Simulation summary

According to PBEsol, NaLuO$_2$ (space group C2/m) has a theoretical smallest valence-to-conduction band separation at the same k-point of 3.73 eV.
At the HSE06, with the vacuum from r2SCAN+rVV10 level, the (102) surface of ThZnPN (space group P4/nmm) shows a HSE06 ionization potential of 4.32 eV and an electron affinity (EA) from the HSE06 hybrid functional of 3.29 eV.